Calculated properties

At the ωB97M-V//r²SCAN+rVV10 with a CCSD(T) cluster correction level, the reaction O-H* + O-AlMe(OiPr)* → (O)2Al(OiPr)* + CH4 (later ligand exchange; following O-H* + AlMe2(OiPr) → O-AlMe(OiPr)* + CH4; the grafted Al is bonded to one O and one OH of the surface) on amorphous SiO2 with 4.1 OH per nm² (1.45 nm² cell) (remark: r2SCAN+rVV10 missed its lab check on barriers; a higher saddle may lie on the way; one patch of a glass that a learned potential made) shows an activation energy of 1.00 eV.
At the rev-vdW-DF2//r²SCAN+rVV10 level, the reaction CH3* + H* → CH4(g) (recombinative desorption) at two bonded surface atoms (Si-CH3 and Si-H) on Si(110) with H termination away from the reaction site (1.25 nm² surface cell) (remark: r2SCAN+rVV10 missed its lab check on barriers) shows a ΔE‡ (from the start of the path) of 2.84 eV and a reverse reaction barrier relative to the adsorbed product state of 1.22 eV.
According to r²SCAN+rVV10, the reaction SiH3Cl(g) → SiH2Cl* + H* (dissociative adsorption) at the two atoms of one dimer (bare Ge and bare Ge) on bare silicon (001) wafer surface, 2×1 reconstructed (2.36 nm² surface cell) (remark: this method missed its lab check on barriers) has an activation energy from the adsorbed state of 0.48 eV, an apparent barrier referenced to separated reactants of 0.02 eV, a reverse barrier of 1.74 eV and an overall reaction barrier, maximum energy rise from any state to a subsequent state of 0.48 eV.
At the HSE06-D3(BJ)//r²SCAN+rVV10 with a ωB97M-V cluster correction level, the etch step (*N)2(*NH)ZrF + HF(g) + H2O(g) → (*N)2ZrF2···*NH2 + H2O(g) (HF adding across the Zr-N back bond (to *NH), with H2O as the proton's relay; Zr in place of the reacting Si atom; the site also has a dative bond to *NH) on β-Si3N4(0001) surface with 6.0 NH2 groups and 6.0 NH groups per nm² (1.50 nm² surface cell) (remark: r2SCAN+rVV10 missed its lab check on barriers) shows an activation energy from the adsorbed state of 0.51 eV, a ΔE‡ measured from the separated reactants of -0.73 eV and an activation energy of the reverse reaction starting from the adsorbed products of 1.30 eV.
At the RPBE//r²SCAN+rVV10 level, the ligand transfer F* + NbCl5 → Cl* + NbFCl4, which hands Cl to a top Hf atom (originally bonded to 5 F and 1 O) on a-HfO2 surface, F surface density 6.7 nm⁻² (1.19 nm² surface cell) (remark: r2SCAN+rVV10 missed its lab check on barriers; a higher saddle may lie on the way; a lower path may exist; one patch of a glass that a learned potential made; the barrier may be largely the molecule's release from another site; the surface is metastable, as it has a lower form) shows an activation energy from the adsorbed state of 0.45 eV, an energy of the TS referenced to the separated reactants of 1.17 eV and an activation energy of the reverse reaction, measured from the adsorbed products of 0.31 eV.